Simulation summary

Formula	Case	Method	Remark	Result
2H-WSe$_2$ (P63/mmc) substitutionally doped with vanadium to 3.2×10²⁰ cm⁻³ (2% of the tungsten sites)	bulk layered material, ordered neutral dopants, lattice constants fixed at pristine r2SCAN+rVV10 values, SOC neglected	TASK on r2SCAN+rVV10 geometries	not checked against measurements	impurity scattering potential for holes (rms matrix element times cell volume) at q = 1.16 Å⁻¹ and 0.22 eV from the valence band edge 26 eV Å³
In-doped Si$_3$Ge (P-4m2, 1.56% of Ge sites substituted, 1.9×10²⁰ cm⁻³)	ordered alloy, periodically repeated neutral dopants, lattice constants fixed at the undoped r2SCAN values, no SOC	r²SCAN	not checked against measurements	impurity scattering potential for holes (rms matrix element times cell volume) at q = 0.40 Å⁻¹ and 0.08 eV from the valence band edge 310 eV Å³
Si (Fd-3m) with Al on 0.463% of the Si sites (2.3×10²⁰ cm⁻³)	periodic array of neutral dopants, at the undoped r2SCAN lattice, no spin-orbit coupling	TASK on r2SCAN geometries	not checked against measurements	impurity scattering potential for holes (rms matrix element times cell volume) at q = 0.39 Å⁻¹ and 0.12 eV from the valence band edge 120 eV Å³
InP (F-43m) with Si on 6.25% of the P sites (1.2×10²¹ cm⁻³)	periodic array of neutral dopants, at the undoped r2SCAN+rVV10 lattice, no spin-orbit coupling	LAK on r2SCAN geometries	not checked against measurements	impurity scattering potential for holes (rms matrix element times cell volume) at q = 0.76 Å⁻¹ and 0.25 eV from the valence band edge 140 eV Å³
2H-WS$_2$ (P63/mmc) substitutionally doped with vanadium to 7.7×10²⁰ cm⁻³ (4.17% of the tungsten sites)	bulk layered material, ordered neutral dopants, lattice constants fixed at pristine r2SCAN+rVV10 values, SOC neglected	HSE06 on r2SCAN+rVV10 geometries	not checked against measurements	impurity scattering potential for holes (rms matrix element times cell volume) at q = 0.66 Å⁻¹ and 0.67 eV from the valence band edge 81 eV Å³
thallium-doped silicon (Fd-3m) with a substitutional dopant concentration of 7.7×10²⁰ cm⁻³ (1.56 at.%)	periodic neutral impurities, r2SCAN lattice of the undoped host, spin-orbit coupling neglected	TASK on r2SCAN geometries	not checked against measurements	impurity scattering potential for holes (rms matrix element times cell volume) at q = 0.58 Å⁻¹ and 0.29 eV from the valence band edge 150 eV Å³
zinc-blende SiC (3C, F-43m) containing 7.6×10²⁰ In atoms/cm³ in place of 1.56% of the C atoms	periodic neutral impurities, r2SCAN lattice of the undoped host, spin-orbit coupling neglected	TASK on r2SCAN geometries	not checked against measurements	impurity scattering potential for holes (rms matrix element times cell volume) at q = 0.62 Å⁻¹ and 0.14 eV from the valence band edge 25 eV Å³
B-doped SiGe (F-43m, 8.7×10²⁰ cm⁻³, 3.7% of Ge sites substituted)	ordered alloy, periodically repeated neutral dopants, lattice constants fixed at the undoped r2SCAN values, no SOC	HSE06 on r2SCAN geometries	not checked against measurements	impurity scattering potential for holes (rms matrix element times cell volume) at q = 0.65 Å⁻¹ and 0.43 eV from the valence band edge 11 eV Å³
2H-WS$_2$ (P63/mmc) substitutionally doped with tantalum to 5.7×10²⁰ cm⁻³ (3.12% of the tungsten sites)	bulk layered material, ordered neutral dopants, lattice constants fixed at pristine r2SCAN+rVV10 values, SOC neglected	r2SCAN on r2SCAN+rVV10 geometries	not checked against measurements	impurity scattering potential for holes (rms matrix element times cell volume) at q = 0.57 Å⁻¹ and 0.52 eV from the valence band edge 94 eV Å³
2H-WS$_2$ (P63/mmc) substitutionally doped with arsenic to 5.7×10²⁰ cm⁻³ (1.56% of the sulfur sites)	bulk layered material, ordered neutral dopants, lattice constants fixed at pristine r2SCAN+rVV10 values, SOC neglected	r2SCAN on r2SCAN+rVV10 geometries	not checked against measurements	impurity scattering potential for holes (rms matrix element times cell volume) at q = 0.57 Å⁻¹ and 0.52 eV from the valence band edge 60 eV Å³
Al-doped SiGe (F-43m, 6.25% of Ge sites substituted, 1.5×10²¹ cm⁻³)	ordered alloy, periodically repeated neutral dopants, lattice constants fixed at the undoped r2SCAN values, no SOC	TASK on r2SCAN geometries	not checked against measurements	impurity scattering potential for holes (rms matrix element times cell volume) at q = 0.80 Å⁻¹ and 0.36 eV from the valence band edge 91 eV Å³
Zn-doped GaAs (F-43m, 8.1×10²⁰ cm⁻³, 3.7% of Ga sites substituted)	periodic neutral impurities, r2SCAN lattice of the undoped host, spin-orbit coupling neglected	LAK on r2SCAN geometries	not checked against measurements	impurity scattering potential for holes (rms matrix element times cell volume) at q = 0.64 Å⁻¹ and 0.34 eV from the valence band edge 35 eV Å³
Ga-doped SiGe (F-43m, 7.3×10²⁰ cm⁻³, 3.12% of Si sites substituted)	ordered alloy, periodically repeated neutral dopants, lattice constants fixed at the undoped r2SCAN values, no SOC	HSE06 on r2SCAN geometries	not checked against measurements	impurity scattering potential for holes (rms matrix element times cell volume) at q = 0.57 Å⁻¹ and 0.34 eV from the valence band edge 70 eV Å³
1.5×10²¹ cm⁻³ Al-doped Si$_3$Ge (P-4m2 host, Ge-site dopant fraction 12.5%)	ordered alloy, periodically repeated neutral dopants, lattice constants fixed at the undoped r2SCAN values, no SOC	r²SCAN	not checked against measurements	impurity scattering potential for holes (rms matrix element times cell volume) at q = 0.81 Å⁻¹ and 0.34 eV from the valence band edge 90 eV Å³
2H-WS$_2$ (P63/mmc) substitutionally doped with tantalum to 7.7×10²⁰ cm⁻³ (4.17% of the tungsten sites)	bulk layered material, ordered neutral dopants, lattice constants fixed at pristine r2SCAN+rVV10 values, SOC neglected	LAK on r2SCAN+rVV10 geometries	not checked against measurements	impurity scattering potential for holes (rms matrix element times cell volume) at q = 0.66 Å⁻¹ and 0.67 eV from the valence band edge 91 eV Å³
boron-doped silicon (Fd-3m) with a substitutional dopant concentration of 3.9×10²⁰ cm⁻³ (0.781 at.%)	periodic neutral impurities, r2SCAN lattice of the undoped host, spin-orbit coupling neglected	r²SCAN	not checked against measurements	impurity scattering potential for holes (rms matrix element times cell volume) at q = 0.50 Å⁻¹ and 0.23 eV from the valence band edge 17 eV Å³
Si-doped InAs (F-43m, 5.6×10²⁰ cm⁻³, 3.12% of As sites substituted)	periodic doping, neutral charge state, lattice vectors held at pristine r2SCAN+rVV10 values, SOC off	r²SCAN	not checked against measurements	impurity scattering potential for holes (rms matrix element times cell volume) at q = 0.52 Å⁻¹ and 0.24 eV from the valence band edge 69 eV Å³
Mg-doped GaAs (F-43m, 8.1×10²⁰ cm⁻³, 3.7% of Ga sites substituted)	periodic neutral impurities, r2SCAN lattice of the undoped host, spin-orbit coupling neglected	HSE06 on r2SCAN geometries	not checked against measurements	impurity scattering potential for holes (rms matrix element times cell volume) at q = 0.64 Å⁻¹ and 0.34 eV from the valence band edge 29 eV Å³
3C-SiC (F-43m) with Ga on 6.25% of the Si sites (3.0×10²¹ cm⁻³)	periodic array of neutral dopants, at the undoped r2SCAN lattice, no spin-orbit coupling	HSE06 on r2SCAN geometries	not checked against measurements	impurity scattering potential for holes (rms matrix element times cell volume) at q = 1.02 Å⁻¹ and 0.17 eV from the valence band edge 66 eV Å³
GaAs (F-43m) with Ge on 3.12% of the As sites (6.9×10²⁰ cm⁻³)	periodic array of neutral dopants, at the undoped r2SCAN lattice, no spin-orbit coupling	HSE06 on r2SCAN geometries	not checked against measurements	impurity scattering potential for holes (rms matrix element times cell volume) at q = 0.55 Å⁻¹ and 0.27 eV from the valence band edge 81 eV Å³
Ga-doped Si$_3$Ge (P-4m2, 2.08% of Si sites substituted, 7.5×10²⁰ cm⁻³)	ordered alloy, periodic array of neutral dopants, site beside 2 Si and 2 Ge, at the undoped r2SCAN lattice, site symmetry mm2, no spin-orbit coupling	r²SCAN	not checked against measurements; another form is close in energy, and other methods may prefer it	impurity scattering potential for holes (rms matrix element times cell volume) at q = 0.57 Å⁻¹ and 0.32 eV from the valence band edge 80 eV Å³
1.5×10²¹ cm⁻³ In-doped Si$_3$Ge (P-4m2 host, Ge-site dopant fraction 12.5%)	ordered alloy, periodically repeated neutral dopants, lattice constants fixed at the undoped r2SCAN values, no SOC	TASK on r2SCAN geometries	not checked against measurements	impurity scattering potential for holes (rms matrix element times cell volume) at q = 0.81 Å⁻¹ and 0.34 eV from the valence band edge 160 eV Å³
GaAs (F-43m) with Ge on 6.25% of the As sites (1.4×10²¹ cm⁻³)	periodic array of neutral dopants, at the undoped r2SCAN lattice, no spin-orbit coupling	LAK on r2SCAN geometries	not checked against measurements	impurity scattering potential for holes (rms matrix element times cell volume) at q = 0.78 Å⁻¹ and 0.29 eV from the valence band edge 110 eV Å³
2H-MoSe$_2$ (P63/mmc) substitutionally doped with tantalum to 3.2×10²⁰ cm⁻³ (2% of the molybdenum sites)	bulk layered material, ordered neutral dopants, lattice constants fixed at pristine r2SCAN+rVV10 values, SOC neglected	r2SCAN on r2SCAN+rVV10 geometries	not checked against measurements	impurity scattering potential for holes (rms matrix element times cell volume) at q = 0.44 Å⁻¹ and 0.25 eV from the valence band edge 120 eV Å³